Calculated properties

With SevenNet-l3i5 (machine-learned potential), we obtain for Tm2O2Se (P-3m1) an E_form of -3.15 eV atom⁻¹.

With PBEsol, we obtain for LuAgCuAl (F-43m, no. 216) an E_form of -0.32 eV atom⁻¹.

With MS-PBEl, we obtain for YPd2Al (P63/mmc) an E_form of -1.00 eV atom⁻¹.

With PET-OMat-S (machine-learned potential), we obtain for Ti5Ir3Ga2 (P3m1) an E_form of -0.35 eV atom⁻¹.

Calculations on Cu6MgGe (P4/mmm, no. 123) with PBEsol yield an E_form of -0.03 eV atom⁻¹.

Calculations on Ta6CuP2 (P-62m, no. 189) with r2SCAN yield an E_form of -0.39 eV atom⁻¹.

With r2SCAN-L, we obtain for ordered Hg0.2Cd0.8S0.4Te0.6 (R3m, no. 160) (remark: doubtful: it includes the strain energy of another functional's geometry) an E_form of -0.50 eV atom⁻¹.

With MACE-MPA-0 (machine-learned potential), we obtain for TiAuAg (I4mm, no. 107) an E_form of -0.22 eV atom⁻¹.

Calculations on Mo2VTe6 (C2/m) with TM (remark: doubtful: it includes the strain energy of another functional's geometry) yield an E_form of -0.30 eV atom⁻¹.

Calculations on Y3Ni2AgAl3 (P-62m, no. 189) with r2SCAN yield an E_form of -0.52 eV atom⁻¹.

With LDA, we obtain for Cs2TlBr3 (Immm, no. 71) (remark: doubtful: it includes the strain energy of another functional's geometry) an E_form of -1.62 eV atom⁻¹.

With r2SCAN, we obtain for K2TaBiSe6 (R3, no. 146) (remark: doubtful: the cells may differ in a second way, such as a distortion that only some of them made, so their differences needn't come from the stated change) an E_form of -0.69 eV atom⁻¹.

Calculations on Ca2Ni3 (P-3m1, no. 164) with HSE06 yield an E_form of -0.03 eV atom⁻¹.

Calculations on C8O4S2 (Pnnm, no. 58) with r2SCAN+D3(BJ) yield an E_form of -0.13 eV atom⁻¹.

Calculations on Hf2Ir2Co2SnAl (P-4m2, no. 115) with PET-OMat-S (machine-learned potential) yield an E_form of -0.65 eV atom⁻¹.

With vdW-DF-cx, we obtain for ordered W0.5Mo0.5Se0.5Te1.5 (P3m1, no. 156) an E_form of -0.24 eV atom⁻¹.